orthorhombic Ca2Mg2Se3S (space group Amm2) | DFT-HSE06 | calculated band gap 3.3 eV
Al2BP2As (space group I-4m2) | DFT-PBEsol | calculated band gap 0.6 eV
orthorhombic TaW3Mo4 (space group Pmmm), (100) biaxial strain, ε = +0.75% | rev-vdW-DF2 | calculated band gap 0.0 eV
tetragonal MgCdGe2Bi4 (space group I-4) | optB88-vdW | calculated band gap 0.0 eV